When gaseous Ge(NH2)(dmamp) (name: amido(1-dimethylamino-2-methyl-2-propoxo)germanium) is calculated with ωB97M-V//ωB97X-D3(BJ), the Ge 4p AO contribution to the ionized MO (vertical ionization) is 26 %, the N 2p AO contribution to the ionized MO (vertical ionization) is 25 %, the Ge 4s AO contribution to the ionized MO (vertical ionization) is 23 %, the O 2p AO contribution to the ionized MO (vertical ionization) is 14 %, the C 2p AO contribution to the ionized MO (vertical ionization) is 5 % and the r_rms of the orbital vacated on vertical ionisation is 2.0 Å.